Simulation summary

Calculations on the F-H pair (F on Cu's site and interstitial H) in Cu [Fm-3m] (108-site supercell, 4.36 Å apart, sharing no host neighbours, H beside 6 Cu) with PBEsol on rescaled r2SCAN geometries (remark: not checked against measurements) yield an Eb (positive if bound) of -0.020 eV. With HSE06+rVV10 on r2SCAN+rVV10 geometries, we obtain for Cu on free-standing pristine 1L 1H-WSe₂ under +4% biaxial strain (tensile) (remark: the same calculation in r2SCAN+rVV10 missed its lab check) an E_ads at the most favorable site, referenced to the isolated atom, positive for binding of 1.30 eV and a ΔETS for atom permeation, referenced to the gas-phase atom of -0.11 eV. With HSE06+rVV10 on r2SCAN+rVV10 geometries, we obtain for single Cu atom on suspended graphene with a one-ring pore (six C atoms removed) and N substituted at its 6 rim sites (remark: the same calculation in r2SCAN+rVV10 missed its lab check) an E_ads at the most favorable site, referenced to the isolated atom, positive for binding of 3.32 eV and an energy relative to an adatom on the pristine sheet at its deepest site of -3.07 eV. With RPBE on rescaled r2SCAN geometries, we obtain for the Co-O pair (Co on Al's site and interstitial O) in Al [Fm-3m] (108-site supercell, 3.37 Å apart, sharing 2 host neighbours, O beside 4 Al) (remark: not checked against measurements; takes r2SCAN's k-mesh correction, which is too large for this functional; too high if the lone guest has a lower state with a moment; may not be converged with the k-mesh) an Eb (positive if bound) of 0.045 eV. With r2SCAN, we obtain for the Ti-H pair (Ti on Al's site and interstitial H) in CuAl2 [I4/mcm] (θ phase structure, 96-site supercell, 1.87 Å apart, sharing 2 host neighbours, H beside 2 Al) (remark: not checked against measurements; the interaction reaches far, so further shells and periodic images may matter) an Eb (positive if bound) of 0.172 eV. With r2SCAN+rVV10, we obtain for one Li atom on free-standing monolayer 1T-HfSe2 with one Se vacancy in the upper face (remark: this method missed its lab check; a site away from the opening is lower) an E_ads at the most favorable site, referenced to the isolated atom, positive for binding of 2.44 eV, a formation energy at the most stable site, referenced to bulk Li of -0.82 eV and an energy relative to an adatom on the pristine sheet at its deepest site of 0.25 eV. With HSE06+rVV10 on r2SCAN+rVV10 geometries, we obtain for Bi/1H-MoTe₂ monolayer with one upper-face Te monovacancy (one Bi atom, no substrate) (remark: the same calculation in r2SCAN+rVV10 missed its lab check) an E_ads at the most favorable site, referenced to the isolated atom, positive for binding of 4.23 eV, a ΔETS for atom permeation, referenced to the gas-phase atom of 1.57 eV, an energy relative to an adatom on the pristine sheet at its deepest site of -3.76 eV and an energy at the through-sheet saddle point with respect to an adatom on the defect-free sheet of 2.04 eV. Calculations on interstitial O paired with Al substituting for Mo in Mo (molybdenum) [Im-3m] (108-site supercell, pair separation 3.34 Å, 2 common host neighbors, O coordinated by 4 Mo) with RPBE on rescaled r2SCAN geometries (remark: not checked against measurements; the interaction reaches far, so further shells and periodic images may matter) yield an Eb (positive if bound) of 0.140 eV. Calculations on one titanium atom on free-standing monolayer 1H-MoS₂ with a vacancy of one molybdenum and all its six sulfur neighbours with rev-vdW-DF2 on r2SCAN+rVV10 geometries (remark: the same calculation in r2SCAN+rVV10 missed its lab check; the empty opening is metastable) yield an E_ads at the most favorable site, referenced to the isolated atom, positive for binding of 7.45 eV and an energy relative to an adatom on the pristine sheet at its deepest site of -4.73 eV. Calculations on one Cd atom on free-standing monolayer 1H-TaS2 with two S vacancies, one in each face and as close as they can be with rev-vdW-DF2 (remark: the same calculation in r2SCAN+rVV10 missed its lab check) yield an E_ads at the most favorable site, referenced to the isolated atom, positive for binding of 1.38 eV, a ΔETS for atom permeation, referenced to the gas-phase atom of 0.97 eV, a formation energy at the most stable site, referenced to bulk Cd of -0.53 eV, a transition-state energy of through-layer migration, bulk cadmium as reference of 1.81 eV, an energy relative to an adatom on the pristine sheet at its deepest site of -0.86 eV and an energy at the through-sheet saddle point with respect to an adatom on the defect-free sheet of 1.48 eV. With RPBE on r2SCAN+rVV10 geometries, we obtain for one Hf atom on free-standing pristine monolayer 1T-HfSe2 (remark: the same calculation in r2SCAN+rVV10 missed its lab check; may not be converged) an E_ads at the most favorable site, referenced to the isolated atom, positive for binding of 4.00 eV and a ΔETS for atom permeation, referenced to the gas-phase atom of -2.47 eV. With HSE06+rVV10 on r2SCAN+rVV10 geometries, we obtain for single Li atom on freestanding pristine monolayer 1H-MoS₂ (remark: the same calculation in r2SCAN+rVV10 missed its lab check) an E_ads at the most favorable site, referenced to the isolated atom, positive for binding of 1.93 eV and a ΔETS for atom permeation, referenced to the gas-phase atom of 2.01 eV. With RPBE on r2SCAN+rVV10 geometries, we obtain for one Zn atom on a free-standing 1H-WS₂ monolayer with a top-bottom S vacancy pair at the closest possible separation (remark: the same calculation in r2SCAN+rVV10 missed its lab check) an E_ads at the most favorable site, referenced to the isolated atom, positive for binding of -0.14 eV, a ΔETS for atom permeation, referenced to the gas-phase atom of 4.53 eV, an energy relative to an adatom on the pristine sheet at its deepest site of 0.02 eV and an energy at the through-sheet saddle point with respect to an adatom on the defect-free sheet of 4.40 eV. With RPBE on r2SCAN+rVV10 geometries, we obtain for one Mg atom on a free-standing pristine HfSe₂ monolayer with the octahedral 1T structure (remark: the same calculation in r2SCAN+rVV10 missed its lab check; may not be converged) an E_ads at the most favorable site, referenced to the isolated atom, positive for binding of 0.79 eV and a ΔETS for atom permeation, referenced to the gas-phase atom of 1.81 eV. Calculations on the Al–Al solute pair (both atoms on Ir lattice sites) in Ir (iridium) [Fm-3m] (separated by 2.82 Å, their lattice sites by 2.72 Å, 4 host atoms adjacent to both, 108-site supercell) with PBEsol on rescaled r2SCAN geometries (remark: the same calculation in r2SCAN missed its lab check on indium's pairs in Cu and Ag) yield an Eb (positive if bound) of -0.140 eV. Calculations on one Al atom on free-standing monolayer 1T-HfSe2 with one Se vacancy in the upper face with HSE06+rVV10 on r2SCAN+rVV10 geometries (remark: the same calculation in r2SCAN+rVV10 missed its lab check) yield an E_ads at the most favorable site, referenced to the isolated atom, positive for binding of 2.66 eV, a ΔETS for atom permeation, referenced to the gas-phase atom of -0.93 eV, an energy relative to an adatom on the pristine sheet at its deepest site of -0.33 eV and an energy at the through-sheet saddle point with respect to an adatom on the defect-free sheet of 1.39 eV. With RPBE on r2SCAN+rVV10 geometries, we obtain for single Co atom on freestanding 1T-SnS₂ monolayer with two S vacancies at nearest sites on opposite faces (remark: the same calculation in r2SCAN+rVV10 missed its lab check) an E_ads at the most favorable site, referenced to the isolated atom, positive for binding of 3.89 eV, a ΔETS for atom permeation, referenced to the gas-phase atom of -2.25 eV, an energy relative to an adatom on the pristine sheet at its deepest site of -0.25 eV and an energy at the through-sheet saddle point with respect to an adatom on the defect-free sheet of 1.39 eV. With rev-vdW-DF2 on r2SCAN+rVV10 geometries, we obtain for Fe adatom on a free-standing 1T-ZrS₂ monolayer containing a single top-layer S vacancy (remark: the same calculation in r2SCAN+rVV10 missed its lab check) an E_ads at the most favorable site, referenced to the isolated atom, positive for binding of 4.27 eV, a ΔETS for atom permeation, referenced to the gas-phase atom of -2.28 eV, an energy relative to an adatom on the pristine sheet at its deepest site of -0.04 eV and an energy at the through-sheet saddle point with respect to an adatom on the defect-free sheet of 1.95 eV. Calculations on a lone Re atom on free-standing graphene with a 4-vacancy cluster comprising one C site and its three adjacent sites with rev-vdW-DF2 on r2SCAN+rVV10 geometries (remark: the same calculation in r2SCAN+rVV10 missed its lab check; a second code binds it more weakly) yield an E_ads at the most favorable site, referenced to the isolated atom, positive for binding of 5.96 eV. With HSE06+rVV10 on r2SCAN+rVV10 geometries, we obtain for single Pt atom on freestanding 1T-ZrS₂ monolayer with two S vacancies at nearest sites on opposite faces (remark: the same calculation in r2SCAN+rVV10 missed its lab check; the empty opening is metastable) an E_ads at the most favorable site, referenced to the isolated atom, positive for binding of 6.69 eV, a ΔETS for atom permeation, referenced to the gas-phase atom of -5.64 eV, an energy relative to an adatom on the pristine sheet at its deepest site of -1.89 eV and an energy at the through-sheet saddle point with respect to an adatom on the defect-free sheet of -0.83 eV. With RPBE on rev-vdW-DF2 geometries, we obtain for Mg/1H-NbS₂ monolayer with one upper-face S monovacancy (one Mg atom, no substrate) (remark: the same calculation in r2SCAN+rVV10 missed its lab check; a site away from the opening is lower) an E_ads at the most favorable site, referenced to the isolated atom, positive for binding of 1.81 eV and an energy relative to an adatom on the pristine sheet at its deepest site of 0.63 eV. With r2SCAN+rVV10, we obtain for a single Y atom on freestanding monolayer h-BN with a single B vacancy whose 3 rim atoms are exchanged for O (remark: this method missed its lab check) an E_ads at the most favorable site, referenced to the isolated atom, positive for binding of 1.31 eV, a ΔETS for atom permeation, referenced to the gas-phase atom of 1.02 eV, a formation energy at the most stable site, referenced to bulk Y of 3.03 eV, a transition-state energy of through-layer migration, bulk yttrium as reference of 5.35 eV, an energy relative to an adatom on the pristine sheet at its deepest site of -0.69 eV and an energy at the through-sheet saddle point with respect to an adatom on the defect-free sheet of 1.63 eV. With HSE06+rVV10 on r2SCAN+rVV10 geometries, we obtain for single Ta atom on freestanding 1T-HfS₂ monolayer with two S vacancies at nearest sites on opposite faces (remark: the same calculation in r2SCAN+rVV10 missed its lab check) an E_ads at the most favorable site, referenced to the isolated atom, positive for binding of 6.19 eV, a ΔETS for atom permeation, referenced to the gas-phase atom of -4.03 eV, an energy relative to an adatom on the pristine sheet at its deepest site of -1.10 eV and an energy at the through-sheet saddle point with respect to an adatom on the defect-free sheet of 1.07 eV. With HSE06+rVV10 on r2SCAN+rVV10 geometries, we obtain for one Cr adatom on freestanding monolayer h-BN with a single V_B, in-plane lattice expanded by 6% biaxially (remark: the same calculation in r2SCAN+rVV10 missed its lab check) an E_ads at the most favorable site, referenced to the isolated atom, positive for binding of 9.18 eV, a ΔETS for atom permeation, referenced to the gas-phase atom of -8.84 eV, an energy relative to an adatom on the pristine sheet at its deepest site of -8.95 eV and an energy at the through-sheet saddle point with respect to an adatom on the defect-free sheet of -8.61 eV.